Calculated properties

Compound  Symmetry  Case  Theory  Result
Sc3Si  No. 62  -  MGGAC  D(E) averaged from about 0.4 eV below to about 0.4 eV above E_F 0.969 states/eV per atom
Ag5Al7  Pm  Pt substituting for Ag (site 4 of 5), 1 in 10  r²SCAN  D(E) averaged from about 0.4 eV below to about 0.4 eV above E_F 0.297 states/eV per atom
HfFe6Ga6  No. 71  neutral V_{Ga} (site 3 of 3), periodic cell with 26 atoms  GGA-PBEsol  D(E) averaged from about 0.4 eV below to about 0.4 eV above E_F 0.644 states/eV per atom; spin polarisation of the electronic states near the Fermi level -27.81 %; total spin magnetic moment of the cell 21.35 Bohr magnetons; maximum local spin moment 1.958 Bohr magnetons
MgCu2O3  Pmmn  Bi substituting for Cu, 25% Bi  LDA  D(E) averaged from about 0.4 eV below to about 0.4 eV above E_F 0.355 states/eV per atom
Y4FeGe8  Pmm2  -  v2-sregTM  D(E) averaged from about 0.4 eV below to about 0.4 eV above E_F 0.489 states/eV per atom; spin polarisation of the electronic states near the Fermi level -16.14 %; maximum local spin moment 1.518 Bohr magnetons
GeSiCSn  No. 6  -  HSEsol  D(E) averaged from about 0.4 eV below to about 0.4 eV above E_F 0.108 states/eV per atom
Zr3As2  No. 62  -  r²SCAN  D(E) averaged from about 0.4 eV below to about 0.4 eV above E_F 0.503 states/eV per atom
ZrCuSi  No. 62  -  GGA-PBEsol  D(E) averaged from about 0.4 eV below to about 0.4 eV above E_F 0.446 states/eV per atom